DFT results

According to LDA, rutile TiO2 with 2 Ti replaced by Al and 1 oxygen vacancy in a supercell of 12 formula units (SQS, no configurational averaging, zero stress, space group: P1) (remark: not checked against measurements) has a calculated electronic band gap of 1.9 eV. According to r²SCAN+rVV10, (Y, Nb) co-doped monoclinic Hf0.5Zr0.5O2 (P21/c) with 12.5% Y and 12.5% Nb on the cation sites (relaxed lattice parameters and positions (zero stress), one Hf12Zr12Y4Nb4O64 SQS, no configurational averaging) (remark: not checked against measurements) has a calculated electronic band gap (counting any defect levels) of 3.3 eV.